DFT results

compound & system & method & remark & result \\
\hline
α-quartz silicon dioxide & gold interstitial (Auᵢ), net spin 0 μB at charge +1 and 1 μB at charge 0 & r²SCAN & one charge is never the lowest (negative U); such values missed their lab check & reorganisation energy λ for q = +1, starting at the q = 0 equilibrium geometry 1.74 eV; Huang–Rhys S of the final charge state +1 after a vertical transition at the geometry of charge state 0 80; effective phonon frequency ħΩ for charge state +1 in the +1/0 configuration coordinate diagram 18 meV; reorganisation energy λ for q = 0, starting at the q = +1 equilibrium geometry 1.86 eV; Huang–Rhys S of the final charge state 0 after a vertical transition at the geometry of charge state +1 100; effective phonon frequency ħΩ for charge state 0 in the +1/0 configuration coordinate diagram 15 meV \\
A-type lanthanum(III) oxide & fluorine-on-oxygen substitution (F(O)), in its lowest form at each charge & HSE & not checked against measurements & trace of the relaxation volume tensor for q = -1, E_F at the VBM 7.7 Å³; relaxation volume in charge state -1 with the Fermi level at the conduction band minimum 6.9 Å³ \\